DFT results

Formula, Space group, Method, Result
beta-GaS, P63/mmc, r2SCAN+rVV10, electron band mass 0.53 mₑ
ZnPt₂Pd₉, P4/mmm, r2SCAN meta-GGA, d ln μ/d ln V of the magnetic moment μ 2.95; bulk modulus 192 GPa
SrCu2S2, I41/amd, r2SCAN shifted to the HSE06 gap, n(0) 2.30; high-frequency dielectric constant 5.28; n(589 nm) 2.44; long-wavelength Δn 0.006; birefringence at 589 nm 0.008; Abbe number V_d 11
NiHfSb, P-6m2, r2SCAN meta-GGA, per-atom electron population of the occupied Hf(5d) states 3.2; DOS-weighted average of E − E_F over occupied Hf 5d states -2.61 eV; per-atom electron population of the occupied Ni(3d) states 9.0; DOS-weighted average of E − E_F over occupied Ni 3d states -2.14 eV; per-atom electron population of the occupied Sb(5s) states 1.4; DOS-weighted average of E − E_F over occupied Sb 5s states -10.90 eV
Ga₂Mg₂Ca, I4/mmm, r2SCAN meta-GGA, absolute value of eQV_zz/h at the magnesium nucleus 2.97 MHz; highest Mg NQR frequency 0.891 MHz; electric field gradient V_zz at Ga -3.68 ×10²¹ V/m²; electric field gradient asymmetry η at the gallium nucleus 0.00; absolute value of eQV_zz/h at the gallium nucleus 15.2 MHz; highest Ga NQR frequency 7.60 MHz
Cu2ZrSb2O4Se2, I4/mmm, r2SCAN meta-GGA, per-atom electron population of the occupied Sb(5p) states 1.6; DOS-weighted average of E − E_F over occupied Sb 5p states -5.88 eV; per-atom electron population of the occupied O(2p) states 5.0; DOS-weighted average of E − E_F over occupied O 2p states -5.80 eV; per-atom electron population of the occupied Se(4p) states 4.8; DOS-weighted average of E − E_F over occupied Se 4p states -3.82 eV
AuPt₂Y₃, Cmmm, r2SCAN meta-GGA, Fermi-level density of states 0.59 per eV per atom
Tm₅S₇, C2/m, r2SCAN meta-GGA, resistivity–mean free path product along the worst axis 295 ×10⁻¹⁶ Ω m²